1. Sb4Se3Te3, Si(Sb) defect (site 2 of 4) in a sheet, 1 in 8: hybrid DFT (HSE06) (remark: doubtful) ionization potential 5.1 eV
2. TiLi2KCsSe4 (P2): DFT (LDA) (remark: doubtful: it includes the strain energy of another functional's geometry) alloy formation enthalpy from the C222 parent compounds K2Li2TiSe4 and Cs2Li2TiSe4 4.169 meV per atom
3. Cu2C3S3 (P-1), Si(C) defect (site 3 of 3), 1 in 12: r2SCAN+rVV10 average DOS within approximately ±0.4 eV of the Fermi level 0.218 states/eV per atom
4. Ga2AlAs3 (P31m), (10-10) surface, 12.0 Å film: hybrid DFT (HSE06) mean distance to the closest neighbouring atom 2.436 Å, slab thickness between the outermost nuclei 10.44 Å, min. internuclear distance 2.404 Å
5. MoNb5N6 (P-31m): PET-MAD-S 1.6 (machine-learned potential) G_H 208.1 GPa, polycrystalline Young's modulus (Hill) 503.4 GPa, frequency of the highest optical mode at Γ in the computed cell 550.0 1/cm, alloy formation enthalpy from the P63/mmc parent compounds MoN and NbN -12.67 meV per atom, Poisson's ratio (Voigt–Reuss–Hill average) 0.209, aggregate compressional wave velocity V_P 8.253 km/s
6. bixbyite Mn2O3 (Ia-3), neutral H(i) defect, 40-atom cell, O-rich: DFT (PBEsol) defect formation enthalpy ΔH_f 1.4 eV
7. wurtzite CdTe, Hg(Cd) defect, 1 in 18: r2SCAN+D3(BJ)-ATM substitutional energy 0.8 eV
8. Ti6Rh7Al16 (Fm-3m), neutral Al-on-Rh antisite (site 1 of 2), 29-atom cell, from the pure elements: optB88-vdW (remark: doubtful: it includes the strain energy of another functional's geometry) defect formation enthalpy ΔH_f 2.9 eV
9. Zr3ZnIn2 (P4/mmm), Ag substituting for In, 1 in 18: DFT (r2SCAN) substitutional energy 0.8 eV
10. SnCd2O4 (C2/m), neutral v(Cd) defect, 28-atom cell: DFT (r2SCAN) total magnetic moment per cell 2 Bohr magnetons, largest local magnetic moment (spin contribution) 0.497 Bohr magnetons
11. IrMg2Si2 (P4/mbm), (100) face, 15.5 Å film: HSE12s+SOC average DOS within approximately ±0.2 eV of the Fermi level 0.302 states/eV per atom
12. Mo4SSe6Te (P3m1), neutral Se(i) defect, 48-atom cell, from the pure elements: SCAN (remark: doubtful: it includes the strain energy of another functional's geometry) defect formation enthalpy ΔH_f 2.4 eV
13. AsP (R-3m), S(P) defect, 1 in 26: r2SCAN+D3(BJ) lattice parameter a 3.534 Å, unit-cell parameter c 22.30 Å, average of the 3 shortest interatomic distances from the doping site 2.444 Å, relative change in volume per atom 0.021 %
14. Al2O3 (C2/c): hybrid DFT (HSE06) heat of formation -3.0 eV per atom; vs expt.: Al2O3 (phase not stated): formation enthalpy -1676 kJ/mol, or -3.474 eV/atom (298.15 K)
15. Ga4InAsSb4 (R3m), (11-20) face, 6.5 Å film: hybrid DFT (HSE06) (remark: doubtful: it includes the strain energy of another functional's geometry) surface energy 0.5 J m⁻²
16. In5P2As2Sb (Cm), neutral Sb(In) defect (next to 3 P and 1 Sb), 30-atom cell: PBE0 computed largest energy gap near the Fermi level 1.052 eV, computed ε(lowest unoccupied) − ε(highest occupied) 1.052 eV
17. CdSc2Se4 (I41/amd), Ca(Sc) defect, 1 in 8: MACE-MPA-0 (machine-learned potential) substitutional energy 0.6 eV
18. Ga6As5Sb (Pm), Al(Ga) defect (site 2 of 6), 1 in 24: DD-PBE0 computed largest energy gap near the Fermi level 0.455 eV, computed ε(lowest unoccupied) − ε(highest occupied) 0.455 eV
19. Cd3MgS3Se (P3m1), neutral v(Cd) defect (site 3 of 3), 32-atom cell: DFT (r2SCAN) mean radial shift ⟨Δr⟩ of the defect's first neighbours (negative if inward) -0.165 Å, largest host-atom relaxation distance 0.174 Å
20. Pb3Sn2STe4 (Imm2): DFT (r2SCAN) mass per unit volume 7.128 g/cc, mean distance to the closest neighbouring atom 3.007 Å, lattice parameter a 4.497 Å, lattice parameter b 22.46 Å, unit-cell parameter c 6.463 Å, mean nearest-neighbour distance of Pb 2.954 Å
21. YAsSe (Pnma): PET-OMAD-S+D3(BJ) (machine-learned potential) heat of formation -1.6 eV per atom
22. ZrLa2CaO6 (R3), Ce(La) defect (site 2 of 2), 1 in 6: SevenNet-l3i5 (machine-learned potential) substitutional energy 0.6 eV
23. Zn2Nb8C4AsP (Imm2): DFT (r2SCAN) computed energy band gap 0.0 eV
24. tetragonal TiSrO3, Sc(Ti) defect, 1 in 8: DFT (r2SCAN) substitutional energy 1.9 eV
25. Ti2Ga2O7 (P21/c), Al(Ga) defect, 1 in 8: hybrid DFT (HSE06) substitutional energy -2.9 eV
26. In2Au3Pd (C2/m), (001) face, 8.9 Å film: DFT (PBEsol) surface energy 0.8 J m⁻²
27. NiHfGe (F-43m): HSE03 effective mass of electrons 0.48 mₑ
28. L12 Pt3In (Pm-3m), Ge substituting for Pt, 1 in 24: DFT (r2SCAN) lattice parameter a 4.017 Å, average of the 12 shortest interatomic distances from the doping site 2.819 Å, relative change in volume per atom 0.176 %
29. NiPt3 (P-6m2), neutral Ni(Pt) defect (next to 12 Pt), 36-atom cell, Pt-rich: hybrid DFT (HSE06) (remark: doubtful: it includes the strain energy of another functional's geometry) defect formation enthalpy ΔH_f 0.3 eV
30. Hg3BeTe4 (P-43m), Al(Hg) defect, 1 in 12: hybrid DFT (HSE06) (remark: doubtful: it includes the strain energy of another functional's geometry) substitutional energy 0.3 eV
31. Ga4SeS3 (P-6m2): HSE06+D3(BJ) computed largest energy gap near the Fermi level 2.192 eV, computed ε(lowest unoccupied) − ε(highest occupied) 2.192 eV
32. Pt2Ni3CuAl6 (Amm2), neutral Al vacancy (next to 6 Al, 4 Ni and 4 Pt), 24-atom cell: DFT (PBEsol) average DOS within approximately ±0.4 eV of the Fermi level 0.377 states/eV per atom